Simulation summary

At the r2SCAN+rVV10 level, monoclinic (P21/c) HfO2 with Zr on 25% of the cation sites, with the dopants filling adjacent cation planes in turn, normal to the polar phase's a axis (stress-free, Hf24Zr8O64 cell) shows a crystal density of 9.098 g cm⁻³ and an effective frequency of the polar phonons of 347 cm⁻¹.

At the transition-state theory on rev-vdW-DF2 with r2SCAN+rVV10's prefactor level, an individual titanium adatom on the surface of monolayer 1T-HfS2 (remark: the same calculation in r2SCAN+rVV10 missed its lab check on barriers) shows a hop frequency per pathway in the easiest direction at 25 °C of 2.5e-07 s⁻¹, a hop frequency per pathway in the easiest direction at 100 °C of 0.0020 s⁻¹, a hop frequency per pathway in the easiest direction at 250 °C of 56 s⁻¹ and a hop frequency per pathway in the easiest direction at 400 °C of 17000 s⁻¹.

At the DFT-HSE06 level, Be migration by the vacancy mechanism in wurtzite GaN (P63mc) (path: the lowest for long-range travel within one plane, on Ga's site, paired with a vacancy of Ga, charge -4) (remark: the pair may not be bound; a rival form or path lies close; not checked against measurements) shows an activation volume for migration (positive when the barrier increases with pressure) of 6.1 Å³, a dE_m/dε for in-plane biaxial strain, (001) plane (ε > 0 in tension) of -175 meV/%, a smallest signed change in migration barrier per unit tensile strain over all orientations, uniaxial stress along [100] of -80 meV/% and a max. dE_m/dε over orientations (uniaxial stress ∥ [100], tensile ε > 0) of -49 meV/%.

According to DFT (LDA), perovskite-type BaSnO3 ((001)-oriented film under 0% biaxial strain, space group I4/mcm, pseudocubic axes with a ≤ b, single domain, 0 K, constant strain) (remark: not checked against measurements; its symmetry isn't settled) has a directionally averaged static relative permittivity ε_r of 20.4, a static out-of-plane permittivity of 20.5, a static dielectric constant along a of 20.2, a static relative permittivity along the b axis of 20.5 and a static relative permittivity along the c axis of 20.5.

According to r2SCAN ΔSCF on r2SCAN+rVV10 geometries, an N atom (in C6H18HfN3; bonded to 2 C and Hf) of the adsorbed product of the step Hf(NMe2)4 → Hf(NMe2)3* + NMe2* on bare AlN(10-10) (coverage 1.08 per nm²) (remark: not checked against measurements; the product may have lower forms) has a N 1s binding energy shift relative to N bonded to 2 C and one Hf in gas-phase TDMAH of 0.01 eV, an initial-state component of the N 1s XPS chemical shift with respect to N bonded to 2 C and Hf in gaseous tetrakis(dimethylamido)hafnium of 1.10 eV and a ΔBE_final-state(N 1s) vs. N bonded to 2 C and Hf in Hf(NMe2)4(g) of -1.09 eV.

According to ωB97M(2)//PBE0-D3(BJ), the gas-phase reaction PH2(SMe) → PH + MeSH (remark: not checked against measurements; the saddle lies below the separated products; the products need a change of spin) has a single-step enthalpy barrier at 298 K of 226.5 kJ/mol.

At the ωB97M-V//ωB97X-D3(BJ) level, the gas-phase dissociative electron attachment e⁻ + BH(OMe)2 → B(OMe)2⁻ + H (remark: not checked against measurements) shows a reaction threshold energy from thermochemistry at 0 K of 4.07 eV.

According to ωB97M(2)//PBE0-D3(BJ), the gas-phase reaction Hf(NH2)2(NMe2)2 → Hf(NH2)2(NMe2) + NMe2 (remark: not checked against measurements) has a BDE_298 of 394.1 kJ/mol.